Simulation summary

r2SCAN+rVV10 run on Zn(NO₃)₂ (space group R3) finished: single-crystal elastic constant C11 = 123 GPa, single-crystal elastic constant C12 = 40.4 GPa, single-crystal elastic constant C13 = 6.6 GPa, single-crystal elastic constant C33 = 53.8 GPa, single-crystal elastic constant C44 = 6.9 GPa, single-crystal elastic constant C14 = 0.2 GPa